According to r²SCAN+rVV10, a surface N atom (bonded to 5 Ta, and to Mo of the adsorbate; 0.6 Å below the adsorbate-free surface's top heavy atom) beside intact adsorbed MoCl5 on clean c-TaN(100) with a distorted structure (coverage 0.65 × 10¹⁴ cm⁻²) (remark: the thin slab distorts; the surface is metastable, as it has a lower form; may be in another magnetic state) has a shortest bond length N-Ta of 2.22 Å, a longest bond length N-Ta of 2.27 Å and a bond length N-Mo (to the adsorbate) of 2.23 Å.